Simulation summary

Ba3Ag3Zn (space group C2/m)
functional: phonons alone in r²SCAN, at 300 K
electron mean free path λ at 300 K (r2SCAN): 5.0 nm

NaBa4Cd3 (space group P4/mmm)
functional: phonons alone in r²SCAN, at 300 K
electron mean free path λ at 300 K (r2SCAN): 4.7 nm

Nb6GaC4 (space group Cmcm)
functional: phonons alone in r²SCAN, at 300 K
electron mean free path λ at 300 K (r2SCAN): 4.1 nm

Dy4Ir7Ge6 (space group Im-3m)
functional: phonons alone in r²SCAN, at 300 K
electron mean free path λ at 300 K (r2SCAN): 7.8 nm

Sr2InGe (space group P21/m)
functional: phonons alone in r²SCAN, at 300 K
electron mean free path λ at 300 K (r2SCAN): 4.9 nm

Sc12Ni5Al (space group Immm)
functional: phonons alone in r²SCAN, at 300 K
electron mean free path λ at 300 K (r2SCAN): 1.7 nm

Th2Cu7Al3 (space group P2/m)
functional: phonons alone in r²SCAN, at 300 K
electron mean free path λ at 300 K (r2SCAN): 6.9 nm

BaCu2Al3 (space group Cmcm)
functional: phonons alone in r²SCAN, at 300 K
electron mean free path λ at 300 K (r2SCAN): 15.5 nm

TiV2C3 (space group P-3m1)
functional: phonons alone in r²SCAN, at 300 K
electron mean free path λ at 300 K (r2SCAN): 2.9 nm

TaV2C (space group C2/m)
functional: phonons alone in r²SCAN, at 300 K
electron mean free path λ at 300 K (r2SCAN): 4.6 nm

ScZr2Bi (space group Cmcm)
functional: phonons alone in r²SCAN, at 300 K
electron mean free path λ at 300 K (r2SCAN): 2.8 nm

NbGeSb (space group P4/nmm)
functional: phonons alone in r²SCAN, at 300 K
electron mean free path λ at 300 K (r2SCAN): 13.4 nm

Sc3GeN2 (space group P6_3/mmc)
functional: phonons alone in r²SCAN, at 300 K
electron mean free path λ at 300 K (r2SCAN): 9.4 nm

In3SnO6 (space group R-3)
functional: phonons alone in r²SCAN, at 300 K
electron mean free path λ at 300 K (r2SCAN): 20.5 nm

YAg4Al2 (space group I4/mmm)
functional: phonons alone in r²SCAN, at 300 K
electron mean free path λ at 300 K (r2SCAN): 8.7 nm

Y2Pd2Al (space group C2/c)
functional: phonons alone in r²SCAN, at 300 K
electron mean free path λ at 300 K (r2SCAN): 4.1 nm

RhZn (space group Pm-3m)
functional: phonons alone in r²SCAN, at 300 K
electron mean free path λ at 300 K (r2SCAN): 17.2 nm

SrCd (space group Pm-3m)
functional: phonons alone in r²SCAN, at 300 K
electron mean free path λ at 300 K (r2SCAN): 7.5 nm

Li3PdH2 (space group P-3m1)
functional: phonons alone in r²SCAN, at 300 K
electron mean free path λ at 300 K (r2SCAN): 38.3 nm

Hf2Ir5Si3 (space group Cmc2_1)
functional: phonons alone in r²SCAN, at 300 K
electron mean free path λ at 300 K (r2SCAN): 3.5 nm

Er3CuAl3Ge2 (space group P-62m)
functional: phonons alone in r²SCAN, at 300 K
electron mean free path λ at 300 K (r2SCAN): 6.3 nm

Ca6RhPt (space group P-31c)
functional: phonons alone in r²SCAN, at 300 K
electron mean free path λ at 300 K (r2SCAN): 13.3 nm

V3N2 (space group R-3c)
functional: phonons alone in r²SCAN, at 300 K
electron mean free path λ at 300 K (r2SCAN): 2.3 nm

NiZnSb (space group F-43m)
functional: phonons alone in r²SCAN, at 300 K
electron mean free path λ at 300 K (r2SCAN): 13.4 nm